- Al2Au3La in P6/mmm: HSE12s (remark: without LO-TO splitting) ω_max(Γ) 309 cm-1
- Zn2Lu3Y3N2 in R-3m: PET-OMat-S (machine-learned potential) (remark: without LO-TO splitting) ω_max(Γ) 416 cm-1
- TaTiHf4 in Amm2: PET-OMat-S (machine-learned potential) (remark: without LO-TO splitting) ω_max(Γ) 159 cm-1
- Ga2Pt2ScSr in P-3m1: GGA-PBEsol (remark: without LO-TO splitting) ω_max(Γ) 235 cm-1